formula  space group  system  theory  remark  result
Sr₂NbN₃ (strontium niobium nitride)  C2/c  Si substitutional on N (site 3 of 4), site fraction 1/12  SevenNet-0 (machine-learned potential)  -  ΔE_sub 2.84 eV
Ba₂CaTaO₆ (barium calcium tantalum oxide)  C2/m  Na substitutional on Ca, site fraction 1/4  optB88-vdW  -  DOS within ~0.4 eV of EF 0.877 states/eV per atom
Tl₂ReBr₆ (thallium rhenium bromide)  C2/m  -  vdW-DF2  not the ground state; doubtful  mh* (harmonic average over directions) 1.975 m_e
lithium chloride(110)  F4̄3m  film 7.7 angstroms in thickness  DFT-LDA  -  IP 7.73 eV
ZrRhZnIn  F-43m  neutral Zn-on-In antisite, 32-atom cell  HSE  -  DOS within ~0.4 eV of EF 0.376 states/eV per atom
SrMgGaGe₂ (strontium magnesium gallium germanide)  I4̄m2  (100) slab, film 8.6 angstroms in thickness  HSE  -  DOS within ~0.2 eV of EF 0.345 states/eV per atom
Ba3In2Sb4  C2/m  -  MACE-MPA-0 (machine-learned potential)  -  K0 25 GPa
Mg₃ZrIr₄ intermetallic  P4/mmm  -  HSE  -  DOS within ~0.4 eV of EF 0.285 states/eV per atom